First-principles data

Compound & Space group & Functional & CBM effective mass [m0] \\
\hline
monoclinic Cu2 Ga2 Se3 Te1 & C2 & r²SCAN & 0.09 \\